Simulation summary

compound, space group, functional, calculated E_g [eV], experimental value
LaCmAu2, C2/m, r2SCAN, 0.00, -
V5CrGa3N3, C2/m, r2SCAN, 0.00, -
monoclinic Re5 W4 Zr4, #12, r2SCAN, 0.00, -
hexagonal Pd3 S6 Sc2, #194, HSE06, 1.51, -
rhombohedral Fe6 O12 W1, #148, HSE06, 3.17, -
tetragonal Fe10 Nb3 Sn5 Ti2, #139, r2SCAN, 0.00, -
LiTa3N4, Pmma, r2SCAN, 0.00, -
CoSbO4, P2/c, r2SCAN+U, 1.89, -
hexagonal Au1 Tl1 Zr1, #194, HSE06, 0.00, -
AuCrF3, P4/mmm, r2SCAN+U, 0.00, -
Ba2CoO4, P21/c, HSE06, 3.08, -
monoclinic sodium tetratungstate (Na2W4O13), #12, G0W0 with spin-orbit coupling, 2.70, Na2W4O13 (P-1): band gap 3.1 eV